First-principles data

When the (11-20) surface of AuAlO2 (R-3m) (5.8 Å film) is calculated with MACE-MPA-0 (machine-learned potential), the γ_surf is 1.07 J m-2.